Computed values

Zr4Fe3RuCo16 (P-43m); SOGGA11 (remark: doubtful: it includes the strain energy of another functional's geometry); excess enthalpy over a mechanical mixture of F-43m ZrFeCo4 and F-43m ZrRuCo4: 0.493 meV per atom
Pt5S4Se6 (P-3m1), neutral Se-on-Pt antisite (site 1 of 3), 45-atom cell, from the pure elements; HSE06+D3(BJ) (remark: doubtful: it includes the strain energy of another functional's geometry); formation enthalpy: 2.05 eV
HfNbS2Te2 (P2/m); LDA; density of electronic states g(E) within roughly 0.2 eV on either side of the Fermi level: 0.544 states/eV per atom
SrInAlGe2(11-20) surface (P3m1), 4.4-Å-thick slab; optB88-vdW; ionization energy: 4.19 eV
Fe5Pt2PdNi2 (P4/mmm), Co substituting for Pt, 25% Co; r2SCAN; density of electronic states g(E) within roughly 0.4 eV on either side of the Fermi level: 0.708 states/eV per atom; spin polarisation in the vicinity of the Fermi level: -61.32 %; M_tot per cell: 36.89 μB; highest spin magnetic moment among all atomic sites: 3.179 μB
gadolinium sesquitelluride(100) surface (Pnma), 11.9-Å-thick slab; HSE06; net spin moment: 2.80 μB/atom
TiAgAuGa (P4/nmm); LDA; net spin moment: 0.03 μB/atom
Ti4RhAg(110) surface (P4/mmm), 6.4-Å-thick slab; r2SCAN; calculated Eg: 0.00 eV
Ba2LuScAu2Te6 (C2/m); SevenNet-l3i5 (machine-learned potential); Debye temperature from elastic constants: 131.4 K
Ca3Al3Si2NbO14 (P321); DD-RSH-CAM; calculated largest Eg near the Fermi energy: 7.868 eV; calculated energy separation between the highest filled and lowest empty states: 7.868 eV
MgWRh2(110) surface (P4/mmm), 6.1-Å-thick slab; PBEsol; E_surf: 2.31 J/m2
TiSn4S9Se (P1), neutral vacancy on the S sublattice (site 5 of 9), 30-atom cell, chemical potentials of the pure elements; MS1 (remark: doubtful: it includes the strain energy of another functional's geometry); formation enthalpy: 1.62 eV